Simulation summary

We ran SOGGA on In6N3As2Sb [Cm, no. 8] (remark: doubtful: it includes the strain energy of another functional's geometry) and found that its E_form is 0.11 eV/atom.
We ran AM05 on LaTaN2O [P3_221, no. 154] and found that its E_form is -2.18 eV/atom.
We ran HSE06 on Mn2HgS2Te [I-4m2, no. 119] (remark: not the ground state; doubtful: it includes the strain energy of another functional's geometry) and found that its E_form is -0.64 eV/atom.
When In2Sc3BN6 [Pm] is calculated with r2SCAN, the E_form is -0.98 eV/atom.
When Y4SnTe4 [C2/m, no. 12] is calculated with OFR2 (remark: doubtful: it includes the strain energy of another functional's geometry), the E_form is -1.42 eV/atom.
We ran r2SCAN on LiVC2O6 [R-3, no. 148] and found that its E_form is -1.95 eV/atom.
We ran PBEsol on Hf4AuAsO2 [P-6m2, no. 187] and found that its E_form is -1.50 eV/atom.
When Ti3Co4 [I4/mmm, no. 139] is calculated with AM05, the E_form is -0.16 eV/atom.
When TiNiSi2 [Pmn2_1, no. 31] is calculated with SevenNet-0 (machine-learned potential), the E_form is -0.59 eV/atom.
We ran r²SCAN+rVV10 on Sc5BiSiSe3S2 [Cm, no. 8] (remark: doubtful: it includes the strain energy of another functional's geometry) and found that its E_form is -1.51 eV/atom.
When In2Al6As7Bi [P3m1, no. 156] is calculated with HSE06 (remark: doubtful: it includes the strain energy of another functional's geometry), the E_form is -0.45 eV/atom.
We ran PBEsol on Pd5PtC2 [C2] and found that its E_form is 0.15 eV/atom.
In experiments on MgTiO3 (geikelite, R-3), the formation enthalpy is -1572.8 kJ/mol (298.15 K). We ran SevenNet-0 (machine-learned potential) on magnesium titanate (MgTiO3) [I4/m, no. 87] and found that its E_form is -2.89 eV/atom.
We ran optB88-vdW on BaRuGa6 [P4/mmm, no. 123] (remark: doubtful: it includes the strain energy of another functional's geometry) and found that its E_form is -0.33 eV/atom.
We ran rSCAN on Au2InSb2 [P63/mmc] (remark: doubtful: it includes the strain energy of another functional's geometry) and found that its E_form is -0.03 eV/atom.
When YLuSi2 [Amm2, no. 38] is calculated with r²SCAN+D3(BJ), the E_form is -0.92 eV/atom.
We ran PBEsol on Ba2Au3Pb4As [P-4m2, no. 115] and found that its E_form is -0.43 eV/atom.
When RbK5As2 [P3m1, no. 156] is calculated with LDA, the E_form is -0.38 eV/atom.
We ran PET-OMat-S (machine-learned potential) on TiPtAl2 [P2_1/m, no. 11] and found that its E_form is -0.69 eV/atom.
When FeNi2Ga [P4/mmm, no. 123] is calculated with MS-PBEl (remark: doubtful: it includes the strain energy of another functional's geometry), the E_form is -0.25 eV/atom.
When In3GaAs2Sb2 [Pmm2, no. 25] is calculated with PBEsol, the E_form is -0.13 eV/atom.
When Sc8Si [I4/mmm, no. 139] is calculated with r2SCAN, the E_form is -0.11 eV/atom.
When BaMgNi5P2 [P4/mmm, no. 123] is calculated with PBEsol, the E_form is -0.57 eV/atom.
When ZrTaPt8 [Cmmm, no. 65] is calculated with SCAN (remark: doubtful: it includes the strain energy of another functional's geometry), the E_form is -0.44 eV/atom.
When PbZnTe2 [P4/mmm] is calculated with vdW-DF-C09 (remark: doubtful: it includes the strain energy of another functional's geometry), the E_form is 0.02 eV/atom.
We ran r2SCAN on MgCrCo2B4 [Pmmm, no. 47] (remark: doubtful: it includes the strain energy of another functional's geometry) and found that its E_form is -0.22 eV/atom.
We ran LDA on Ru3Co2Al5 [R-3m, no. 166] and found that its E_form is -0.64 eV/atom.
We ran PBEsol on K2Li2SeTe [P4mm, no. 99] and found that its E_form is -1.13 eV/atom.
When SrCuNi2F8 [Cmmm, no. 65] is calculated with PBEsol, the E_form is -2.10 eV/atom.
We ran MACE-MPA-0 (machine-learned potential) on Ti3Ru2Ga3 [P-62m, no. 189] and found that its E_form is -0.52 eV/atom.
We ran HSE06 on Sn3NbN [Pm-3m, no. 221] (remark: doubtful: it includes the strain energy of another functional's geometry) and found that its E_form is 0.76 eV/atom.
When V2ReS3Se3 [Cm, no. 8] is calculated with PBEsol (remark: doubtful: it includes the strain energy of another functional's geometry), the E_form is -0.79 eV/atom.